{"compound": "rhombohedral AlTe (aluminum monotelluride)", "space_group": "R3̄m", "system": "initialized in the C2/m phase", "method": "rev-vdW-DF2", "average volume per atom [Å³/atom]": 31}
{"compound": "Sr3TaVO8", "space_group": "R3m", "method": "TM", "average volume per atom [Å³/atom]": 15}